First-principles data

BaN₇Si₄Y (P6₃mc)
functional: DFT (r2SCAN)
bulk modulus: 182 GPa

AgPd₁₂Pt₅ (C2/m)
functional: DFT (r2SCAN)
number of 4d electrons per palladium atom in filled states: 9.2
palladium 4d band centre (filled states only, Fermi level at zero): -2.64 eV
number of 5d electrons per platinum atom in filled states: 8.9
platinum 5d band centre (filled states only, Fermi level at zero): -3.00 eV
number of 4d electrons per silver atom in filled states: 9.8
silver 4d band centre (filled states only, Fermi level at zero): -4.25 eV

defect chalcopyrite zinc indium selenide
functional: r2SCAN+rVV10 shifted to the HSE06 gap
refractive index perpendicular to the c axis at 589 nm: 2.97
RI at 589 nm (along c): 2.92

BaNpO₆Tc (P312)
functional: r2SCAN shifted to the HSE06 gap
n∞: 2.20
electronic dielectric constant: 4.85
refractive index at a wavelength of 589 nm: 2.41
long-wavelength refractive-index anisotropy: 0.337
birefringence at 589 nm: 0.525
threshold energy for direct absorption of 1 per micrometer: 2.42 eV

Cl₂IMnRb (P2₁/m)
functional: r2SCAN+U+rVV10
ΔEf: -1.62 eV per atom

CuPt₃Sr₂ (R3̄m)
functional: DFT (r2SCAN)
calculated band gap with SOC: 0.00 eV

Ge₃O₄ (Pbam)
functional: DFT (r2SCAN)
number of 4s electrons per germanium atom in filled states: 1.2
occupied Ge 4s band center relative to the valence band maximum: -6.28 eV
number of 4p electrons per germanium atom in filled states: 1.2
occupied Ge 4p band center relative to the valence band maximum: -4.85 eV
number of 2p electrons per oxygen atom in filled states: 4.9
occupied O 2p band center relative to the valence band maximum: -4.97 eV

Cr₂Na₂Te₆V (C2/m)
functional: r2SCAN+rVV10
orbital-resolved DOS at EF for Cr 3d (eV⁻¹ per Cr atom): 0.14
orbital-resolved DOS at EF for V 3d (eV⁻¹ per V atom): 0.93
orbital-resolved DOS at EF for Te 5s (eV⁻¹ per Te atom): 0.004
orbital-resolved DOS at EF for Te 5p (eV⁻¹ per Te atom): 0.27